{"formula": "GeSi5N8", "sg": "Pm", "case": "C substituting for N (site 8 of 8), 1 in 16", "xc": "DFT (r2SCAN)", "net magnetic moment of the simulation cell (spin only) [μ_B]": 1, "max. atomic spin moment m_s [μ_B]": 0.411}